First-principles data

LDA on r2SCAN+rVV10 geometries gives a free-standing (100) film of 6 cation layers cut from polar orthorhombic (Pca21) ZrO2 (polar axis c, 1×2 cell, bare, doped with 1 Ti for Zr per 51 Å² cell, dopants in the middle layers) (remark: not checked against measurements; includes the doped film's leaving its phase) a solution energy relative to rutile TiO2 and monoclinic ZrO2 of -0.362 eV per Ti and a magnitude of the dopant-induced change in the vacuum potential step across the slab of 0.05 eV.

HSE06 ΔSCF on r2SCAN+rVV10 geometries gives a Ti atom (bonded to 4 Cl, and to O of the surface) of intact adsorbed TiCl4 on amorphous Al2O3 with 7.2 F per nm² (coverage 0.90 per nm²) (remark: not checked against measurements; one small patch, and a learned potential made the glass; the surface is metastable, as it has a lower form; partly dissociated, with a bond stretched by over 18%; a bond of the surface opens; less sure, as electrons probably drifted into a level that the hole pulls down; less sure for a transition metal in a compound) a shift in Ti 2p3/2 core ionisation energy relative to titanium attached to 4 Cl in TiCl4 gas of -0.61 eV.

transition-state theory with Eckart tunneling on r2SCAN-D4//ωB97X-D3(BJ) predicts that the gas-phase reaction Si(CH3)3(NHSi(CH3)3) + Si(OH)(NH2)3 → Si(CH3)3(OSi(NH2)3) + Si(CH3)3(NH2) (second reactant: a molecular model of a silanol on nitride; surface modeled: silicon nitride) (remark: not checked against measurements) has a log10 of the high-pressure-limit rate constant (cm³ molecule⁻¹ s⁻¹) at 100 °C of -29.1, a log10 of the high-pressure-limit rate constant (cm³ molecule⁻¹ s⁻¹) at 200 °C of -26.6, a log10 of the high-pressure-limit rate constant (cm³ molecule⁻¹ s⁻¹) at 300 °C of -25.0 and a log10 of the high-pressure-limit rate constant (cm³ molecule⁻¹ s⁻¹) at 400 °C of -23.9.

r2SCAN-D4//ωB97X-D3(BJ) predicts that the reaction SiH2(NSi2H6)(g) + e⁻ → SiH2⁺(g) + NSi2H6(g) + 2e⁻ (remark: not checked against measurements) has a thermochemical threshold Eth(0 K) of 12.70 eV.

PBEsol gives oxygen on carbon's site in a stack of monoclinic HfO2(001) sandwiched between Ti3AlC(001) electrodes (in the electrode, 2.1 Å from interface 1, coordinated by 6 Ti, 7.5×10¹³ cm⁻²) (remark: one site in one model; not checked against measurements) a formation energy at the electrode's Fermi level (against O2 molecules and graphite) of -3.41 eV.

r2SCAN-D4/SMD//B3LYP-D4 with no outer waters gives the aqueous conversion of [Mn(C2O4)(H2O)4] (octahedral, sextet, ligand bound by 2 carboxyl O) to [Mn(C2O4)(H2O)3] (trigonal bipyramidal, sextet, ligand bound by 2 carboxyl O) (balanced by liquid water; ligand, in any protonation state: oxalate) (remark: not checked against measurements) a change in standard Gibbs free energy at 25 °C of 12.8 kJ mol⁻¹.

dielectric-dependent range-separated hybrid r2SCAN gives Au on S's site in free-standing monolayer 1T-SnS2 a favoured charge state q for EF in the middle of the gap of 1 e, a q_max (stable charge states) of 1 e and a lowest stable charge state of -1 e.

HSE06 predicts that F on O's site next to interstitial H in cubic Sc2O3 [Ia-3] (in its lowest form at each charge) (remark: the pair may not be bound; not checked against measurements) has a defect level E(+2/0) − Ev, hydrostatic strain with ΔV/V₀ = -1.5% of 3.494 eV, a defect level E(+2/0) − Ev, hydrostatic strain with ΔV/V₀ = +1.5% of 3.498 eV, a charge transition level ε(+2/0) relative to the VBM at -2% biaxial strain in the (001) plane, most favorable defect orientation of 3.460 eV, a charge transition level ε(+2/0) relative to the VBM at +2% biaxial strain in the (001) plane, most favorable defect orientation of 3.427 eV, a (+2/0) charge transition level above the VBM at -1% strain under uniaxial stress along [110], most favorable defect orientation of 3.482 eV and a (+2/0) charge transition level above the VBM at +1% strain under uniaxial stress along [110], most favorable defect orientation of 3.482 eV.

HSE06 predicts that ZrO2 with the monoclinic P21/c structure, Sm acceptors on 12.5% of the cation sublattice, O-site vacancies (3.12%) providing charge compensation (relaxed lattice parameters and positions (zero stress), one Zr28Sm4O62 SQS, no configurational averaging) (remark: not checked against measurements; 4f levels left out) has a calculated band gap (counting any defect levels) of 5.2 eV.

r2SCAN + a wind-force scattering model gives the vacancy-mediated jump of one Cu solute atom into an adjacent vacant Ag site in silver [Fm-3m] (jump vector (0, 0.5, 0.5) in fractional coordinates, jump length 2.9 Å) (remark: this method missed its lab check) a wind effective charge–resistivity product K for current along the hop direction (negative if the atom is pushed with the electrons) of -94 μΩ-cm.

r2SCAN on r2SCAN+rVV10 geometries predicts that a C atom (bonded to 2 H and 2 C; C-C 1.50 to 1.53 Å; one of 2 alike) of gaseous cyclohexene (free molecule) has a ground-state QTAIM charge of C of 0.05 e and a Q_Bader of C (final state, incl. core-hole charge) of -1.08 e.

rev-vdW-DF2//r2SCAN+rVV10 predicts that the reaction Sn(HCOO)3* + HCOOH(g) → Sn(HCOO)4* + H* (on O) at a top Sn atom (originally bonded to 5 O) on clean rutile SnO2(110) surface (surface area of 1.29 nm² per cell) (remark: not checked against measurements; a state may be metastable; sensitive to the slab's thickness; the last uptake includes an O atom's return to its site) has a reaction energy of the ligand uptake step of 0.02 eV.

DD-r2SCAN predicts that the N_{i} defect in baddeleyite-type hafnium oxide (total magnetization (μB): 0 for q = -1, 1 for q = -2) (remark: a lower electronic state was found; one charge is never the lowest (negative U); one vibration describes it poorly; the host also self-traps holes; such values missed their lab check) has a PL FWHM (0 K, hole capture, initial charge -2) of 0.56 eV.

r2SCAN with semicore states predicts that an O atom (bonded to 1 In, 1 Ga and 2 Zn at 1.90 to 2.19 Å) in amorphous phase of In-Ga-Zn-O with 2:1:3 cation stoichiometry (quenched sample no. 1, free of defects) (remark: such values missed their lab check; a learned potential made the glass) has a ¹⁷O quadrupole coupling constant (C_Q) of -1.37 MHz.

PBEsol (partly with r2SCAN force constants) + T-matrix and Boltzmann transport gives the Tl_{Si} defect in diamond cubic silicon [Fd-3m] (defect charge -1, concentration 1e20 cm⁻³, carrier-phonon scattering not included) (remark: the same calculation in r2SCAN missed its lab check on dopants that give free carriers) a mean phonon-defect scattering rate τ⁻¹ at a frequency of 1 THz of 3.3 ns⁻¹, a mean phonon-defect scattering rate τ⁻¹ at a frequency of 1.5 THz of 430 ns⁻¹, a mean phonon-defect scattering rate τ⁻¹ at a frequency of 2 THz of 88 ns⁻¹, a mean phonon-defect scattering rate τ⁻¹ at a frequency of 3 THz of 44 ns⁻¹, a mean phonon-defect scattering rate τ⁻¹ at a frequency of 4 THz of 81 ns⁻¹ and a mean phonon-defect scattering rate τ⁻¹ at a frequency of 6 THz of 87 ns⁻¹.

ωB97M-V//ωB97X-D3(BJ) predicts that the dissociative attachment process e + MoOClI → O + MoClI⁻ in the gas phase (remark: not checked against measurements) has a thermochemical threshold Eth(0 K) of 3.84 eV.

scalar-relativistic r2SCAN predicts that an isolated pair of neutral Al and Ta atoms (lowest electronic state found) has a highest occupied one-electron energy level at an internuclear separation of 0.25 Å of -5.26 eV, a highest occupied one-electron energy level at an internuclear separation of 0.3 Å of -5.47 eV, a highest occupied one-electron energy level at an internuclear separation of 0.35 Å of -5.26 eV, a highest occupied one-electron energy level at an internuclear separation of 0.4 Å of -4.83 eV, a highest occupied one-electron energy level at an internuclear separation of 0.45 Å of -4.03 eV and a highest occupied one-electron energy level at an internuclear separation of 0.5 Å of -4.07 eV.

rev-vdW-DF2//r2SCAN+rVV10 predicts that (cyclopentadienyl)trimethoxohafnium adsorbed on NH2/NH-terminated amorphous Si3N4 (4.3 NH2/nm², 4.3 NH/nm²) (A = 1.16 nm² per cell) (remark: not checked against measurements; one patch of a glass that a learned potential made; the slab has a lower form) has an adsorption energy of the intact molecule, negative when bound of -1.03 eV.

LAK on r2SCAN geometries predicts that an O atom (bonded to 2 In, 1 Ga and 1 Zn at 1.86 to 2.22 Å) in reduced-density amorphous InGaZnO4 (ρ = 5.53 g cm⁻³) (quenched sample no. 3, free of defects) (remark: such values missed their lab check; a learned potential made the glass) has a ¹⁷O quadrupole coupling constant (C_Q) of -3.21 MHz.

CCSD(T)//ωB97X-D3(BJ) gives the reaction BCl(OH)2(g) + e⁻ → BCl(OH)⁺(g) + OH(g) + 2e⁻ (remark: not checked against measurements) a thermochemical threshold Eth(0 K) of 13.37 eV.

r²SCAN gives the Σ17 (223)[1-10] symmetric tilt grain boundary in CsCl-type RuAl a nearest-neighbor Al-Al distance (shortest) of 2.71 Å, a smallest distance between an aluminum atom and any ruthenium atom of 2.41 Å and a nearest-neighbor Ru-Ru distance (shortest) of 2.30 Å.

harmonic transition-state theory on rev-vdW-DF2 predicts that CH2NC* dissociation to CH2* + CN* on NiSi2(111)-Si (remark: this method missed its lab check on barriers) has a log10(kf/s⁻¹) at 200 °C of 3.4, a log10(kf/s⁻¹) at 300 °C of 5.3, a log10(kf/s⁻¹) at 400 °C of 6.6 and a 300 °C reverse rate constant per site at unit coverages, log10(k/s⁻¹) of 3.3.

PBE0-D3(BJ)//ωB97X-D3(BJ) predicts that the gas-phase dissociative electron attachment e⁻ + Nb(OEt) → Nb⁻ + OEt (remark: not checked against measurements; an atom's spin-orbit lowering may be too small; a structure keeps a stray imaginary mode) has a thermochemical threshold Eth(0 K) of 3.52 eV.

rev-vdW-DF2 predicts that SiF2 on the bare iridium (111) surface (molecularly adsorbed at 0.98 per nm²) has a length of the shortest adsorbate-to-surface Si-Ir bond of 2.35 Å.